DFT results

Task: estimate the PBEsol+DMFT result for epsilon-FeSi-type NiSi.
Answer: highest long-lived on-site d-electron moment in the paramagnetic (PM) phase 0.032 Bohr magnetons, max. instantaneous d moment 0.963 Bohr magnetons and effective mass enhancement 1.116

Task: estimate the PBEsol+DMFT result for W$_2$CuRh intermetallic (Pmm2, orthorhombic).
Answer: highest long-lived on-site d-electron moment in the paramagnetic (PM) phase 0.015 Bohr magnetons, max. instantaneous d moment 1.262 Bohr magnetons and effective mass enhancement 1.022

Q: What does PBEsol+DMFT give for Zr$_3$TiP$_2$Se$_4$ (Pm, monoclinic)?
A: The highest long-lived on-site d-electron moment in the paramagnetic (PM) phase is 0.119 Bohr magnetons, the max. instantaneous d moment is 1.552 Bohr magnetons and the effective mass enhancement is 1.063.

Q: What does PBEsol+DMFT give for TiAlNb$_2$O$_8$ (titanium aluminum niobium oxide) (C222, orthorhombic)?
A: The highest long-lived on-site d-electron moment in the paramagnetic (PM) phase is 0.140 Bohr magnetons, the max. instantaneous d moment is 1.372 Bohr magnetons and the effective mass enhancement is 1.063.

Q: What does PBEsol+DMFT give for ZrNbSiC (P-6m2) (on the lattice of ZrNbAlC)?
A: The highest long-lived on-site d-electron moment in the paramagnetic (PM) phase is 0.099 Bohr magnetons, the max. instantaneous d moment is 1.698 Bohr magnetons and the effective mass enhancement is 1.050.

Q: What does PBEsol+DMFT give for PdAu intermetallic (P-3m1, trigonal)?
A: The highest long-lived on-site d-electron moment in the paramagnetic (PM) phase is 0.075 Bohr magnetons, the max. instantaneous d moment is 0.644 Bohr magnetons and the effective mass enhancement is 1.122.

Q: What does PBEsol+DMFT give for wolframite NiWO$_4$ (+1.5% biaxial strain parallel to (010), zero out-of-plane strain) (remark: not the ground state)?
A: The highest long-lived on-site d-electron moment in the paramagnetic (PM) phase is 1.866 Bohr magnetons and the max. instantaneous d moment is 1.906 Bohr magnetons.

Task: estimate the PBEsol+DMFT result for Mn$_2$AlSi (manganese aluminum silicide) (Immm, orthorhombic).
Answer: highest long-lived on-site d-electron moment in the paramagnetic (PM) phase 1.825 Bohr magnetons and max. instantaneous d moment 2.488 Bohr magnetons

Q: What does PBEsol+DMFT give for MoGaAs (molybdenum gallium arsenide) (P4/nmm, tetragonal)?
A: The highest long-lived on-site d-electron moment in the paramagnetic (PM) phase is 0.000 Bohr magnetons, the max. instantaneous d moment is 1.708 Bohr magnetons and the effective mass enhancement is 1.075.

Task: estimate the PBEsol+DMFT result for CaFePtSi$_2$ (calcium iron platinum silicide) (I-4m2, tetragonal).
Answer: highest long-lived on-site d-electron moment in the paramagnetic (PM) phase 0.343 Bohr magnetons, max. instantaneous d moment 1.732 Bohr magnetons and effective mass enhancement 1.310

Q: What does PBEsol+DMFT give for TiRh$_2$Li intermetallic (P4/mmm, tetragonal) (keeping the TiRh$_2$Zn lattice)?
A: The highest long-lived on-site d-electron moment in the paramagnetic (PM) phase is 0.074 Bohr magnetons, the max. instantaneous d moment is 1.543 Bohr magnetons and the effective mass enhancement is 1.128.

Task: estimate the PBEsol+DMFT result for Mg$_2$TiGeO$_6$ (R3, rhombohedral).
Answer: highest long-lived on-site d-electron moment in the paramagnetic (PM) phase 0.029 Bohr magnetons and max. instantaneous d moment 1.150 Bohr magnetons

Task: estimate the PBEsol+DMFT result for MnCo$_4$ intermetallic (I4/m, tetragonal).
Answer: highest long-lived on-site d-electron moment in the paramagnetic (PM) phase 1.514 Bohr magnetons, max. instantaneous d moment 2.517 Bohr magnetons and effective mass enhancement 2.094

Q: What does PBEsol+DMFT give for TiIrGe (titanium iridium germanide) (F-43m, cubic)?
A: The highest long-lived on-site d-electron moment in the paramagnetic (PM) phase is 0.266 Bohr magnetons, the max. instantaneous d moment is 1.562 Bohr magnetons and the effective mass enhancement is 1.133.

Q: What does PBEsol+DMFT give for Ta$_2$V$_2$CN (P3m1, trigonal)?
A: The highest long-lived on-site d-electron moment in the paramagnetic (PM) phase is 0.187 Bohr magnetons, the max. instantaneous d moment is 1.854 Bohr magnetons and the effective mass enhancement is 1.215.

Q: What does PBEsol+DMFT give for MoGe$_2$C$_3$ (P3m1, trigonal) (keeping the MoSi$_2$C$_3$ lattice)?
A: The highest long-lived on-site d-electron moment in the paramagnetic (PM) phase is 0.131 Bohr magnetons, the max. instantaneous d moment is 1.739 Bohr magnetons and the effective mass enhancement is 1.117.

Task: estimate the PBEsol+DMFT result for Pb$_2$TiNbO$_6$ (lead titanium niobium oxide) (P4/mmm, tetragonal) ((001) in-plane biaxial strain of -1%).
Answer: highest long-lived on-site d-electron moment in the paramagnetic (PM) phase 0.169 Bohr magnetons, max. instantaneous d moment 1.453 Bohr magnetons and effective mass enhancement 1.215

Task: estimate the PBEsol+DMFT result for IrPdGe$_4$ (iridium palladium germanide) (P4/mmm, tetragonal).
Answer: highest long-lived on-site d-electron moment in the paramagnetic (PM) phase 0.014 Bohr magnetons, max. instantaneous d moment 0.788 Bohr magnetons and effective mass enhancement 1.004

Q: What does PBEsol+DMFT give for K2HfRuO6 (Fm-3m)?
A: The highest long-lived on-site d-electron moment in the paramagnetic (PM) phase is 1.138 Bohr magnetons, the max. instantaneous d moment is 1.990 Bohr magnetons and the effective mass enhancement is 1.989.

Task: estimate the PBEsol+DMFT result for L12 PtNi$_3$.
Answer: highest long-lived on-site d-electron moment in the paramagnetic (PM) phase 0.324 Bohr magnetons, max. instantaneous d moment 1.056 Bohr magnetons and effective mass enhancement 1.996

Q: What does PBEsol+DMFT give for 1T-VSe$_2$ (ε_[0001] = +2%, uniaxial)?
A: The highest long-lived on-site d-electron moment in the paramagnetic (PM) phase is 0.618 Bohr magnetons, the max. instantaneous d moment is 1.926 Bohr magnetons and the effective mass enhancement is 1.607.

Q: What does PBEsol+DMFT give for Ta$_2$VSi$_2$C$_5$ (P3m1, trigonal)?
A: The highest long-lived on-site d-electron moment in the paramagnetic (PM) phase is 0.088 Bohr magnetons, the max. instantaneous d moment is 1.670 Bohr magnetons and the effective mass enhancement is 1.039.

Task: estimate the PBEsol+DMFT result for CaMnSi2O6 (R-3).
Answer: highest long-lived on-site d-electron moment in the paramagnetic (PM) phase 4.872 Bohr magnetons and max. instantaneous d moment 4.885 Bohr magnetons

Task: estimate the PBEsol+DMFT result for TiIn intermetallic (P2$_1$/m, monoclinic).
Answer: highest long-lived on-site d-electron moment in the paramagnetic (PM) phase 0.467 Bohr magnetons, max. instantaneous d moment 1.720 Bohr magnetons and effective mass enhancement 1.458

Q: What does PBEsol+DMFT give for Mg$_3$NiO$_4$ (magnesium nickel oxide) (Pm-3m, cubic) (ε_[110] = +1.5%, uniaxial)?
A: The highest long-lived on-site d-electron moment in the paramagnetic (PM) phase is 1.876 Bohr magnetons and the max. instantaneous d moment is 1.907 Bohr magnetons.

Q: What does PBEsol+DMFT give for VNi2Si2 (I4/mmm)?
A: The highest long-lived on-site d-electron moment in the paramagnetic (PM) phase is 0.730 Bohr magnetons, the max. instantaneous d moment is 2.044 Bohr magnetons and the effective mass enhancement is 1.643.

Task: estimate the PBEsol+DMFT result for Cu$_{10}$CoNi intermetallic (I4/mmm, tetragonal).
Answer: highest long-lived on-site d-electron moment in the paramagnetic (PM) phase 1.450 Bohr magnetons, max. instantaneous d moment 1.777 Bohr magnetons and effective mass enhancement 4.127

Task: estimate the PBEsol+DMFT result for SrCaNi$_2$Zn intermetallic (Imm2, orthorhombic) (keeping the SrCaPd$_2$Zn lattice).
Answer: highest long-lived on-site d-electron moment in the paramagnetic (PM) phase 0.050 Bohr magnetons, max. instantaneous d moment 0.881 Bohr magnetons and effective mass enhancement 1.179

Q: What does PBEsol+DMFT give for Sr$_4$Mn$_4$SnGe$_3$ (strontium manganese tin germanide) (I4mm, tetragonal) (remark: not the ground state)?
A: The highest long-lived on-site d-electron moment in the paramagnetic (PM) phase is 3.327 Bohr magnetons and the max. instantaneous d moment is 3.508 Bohr magnetons.

Q: What does PBEsol+DMFT give for anti-CdI2-type Ti2O (P-3m1)?
A: The highest long-lived on-site d-electron moment in the paramagnetic (PM) phase is 0.076 Bohr magnetons, the max. instantaneous d moment is 1.575 Bohr magnetons and the effective mass enhancement is 1.219.

Task: estimate the PBEsol+DMFT result for ScNiF$_6$ (scandium nickel fluoride) (R-3, rhombohedral) (at 6 gigapascals).
Answer: highest long-lived on-site d-electron moment in the paramagnetic (PM) phase 2.803 Bohr magnetons and max. instantaneous d moment 2.833 Bohr magnetons

Q: What does PBEsol+DMFT give for VFe intermetallic (Pm-3m, cubic)?
A: The highest long-lived on-site d-electron moment in the paramagnetic (PM) phase is 0.746 Bohr magnetons, the max. instantaneous d moment is 1.877 Bohr magnetons and the effective mass enhancement is 1.911.